Simulation summary

Q: What does DFT (LDA) give for Ta5NbN6 in P-62m, #189?
A: The calculated band gap is 0.00 eV.